When GaZr3N [Cmcm, orthorhombic] (+2% axial strain in the [001] direction) is calculated with r2SCAN, the volume is 17 Å^3/atom.